A molybdenum-for-silicon substitution (MoSi) in 3C-SiC (space group F-43m) (charge state 0, 2 unpaired spins) was studied in PBEsol (partly with r²SCAN force constants) + T-matrix and Boltzmann transport (remark: the same calculation in r2SCAN missed its lab check; leaves out scattering by the defect's spin or reorientation; may not be converged in the phonon mesh; from a small supercell, whose images affect the defect strongly), where its threshold defect concentration (lowering the lattice thermal conductivity at 300 K by 10%) equals 1.9e+18 cm⁻³ and its threshold defect concentration (lowering the lattice thermal conductivity at 300 K by 50%) equals 5.8e+19 cm⁻³.